Simulation summary

rVV10 run on SrRhNiGa2 in I-4m2 finished: average volume per atom = 19.4 Å³ per atom
HSE run on BaNi2Cd in R-3m finished: average volume per atom = 23.0 Å³ per atom
r²SCAN run on triclinic ZnTlAlSe₃Te in P1, -1.5% biaxial strain in the (001) plane finished: average volume per atom = 27.5 Å³ per atom
GGA-PBEsol run on tetragonal Al₂NP in P-4m2, -1.6% uniaxial strain along [100] finished: average volume per atom = 14.7 Å³ per atom